DFT results

r²SCAN predicts that Mn5Pt6Ga (Immm) has a density of states at the Fermi energy of 0.28 per eV per atom.
r²SCAN predicts that VFe5Pt6 (Cmmm) has a density of states at the Fermi energy of 0.52 per eV per atom.
r²SCAN gives SrIrO4 (Pbcm) a density of states at the Fermi energy of 0.11 per eV per atom.
r²SCAN predicts that YNi3Zn9 (C2/m) has a density of states at the Fermi energy of 0.43 per eV per atom.
r²SCAN gives MnCo4Zn (C2/m) a density of states at the Fermi energy of 0.62 per eV per atom.
r²SCAN predicts that La5ZnGa4 (P4/mmm) has a density of states at the Fermi energy of 0.76 per eV per atom.
r²SCAN predicts that TiNiSi-type TiPtGe has a density of states at the Fermi energy of 0.12 per eV per atom.
r²SCAN gives La3IrPt2Zn3 (P-62m) a density of states at the Fermi energy of 0.60 per eV per atom.
r²SCAN predicts that B2 SmCd has a density of states at the Fermi energy of 0.95 per eV per atom.
r²SCAN gives TiRhPdCu (Pmmm) a density of states at the Fermi energy of 0.19 per eV per atom.
r²SCAN gives Pt2Cu5 (C2/c) a density of states at the Fermi energy of 0.32 per eV per atom.
r²SCAN predicts that Zr3NiIr2Zn2In (Amm2) has a density of states at the Fermi energy of 0.60 per eV per atom.
r2SCAN+rVV10 predicts that La6SnTe5 (C2/m) has a density of states at the Fermi energy of 0.53 per eV per atom.
r2SCAN+U predicts that Sr2CeTi2O7 (I4/mmm) has a density of states at the Fermi energy of 0.21 per eV per atom.
r²SCAN predicts that Nb14MoIn (P4/mmm) has a density of states at the Fermi energy of 1.14 per eV per atom.
r²SCAN predicts that Hf2Ta2C3 (C2/m) has a density of states at the Fermi energy of 0.27 per eV per atom.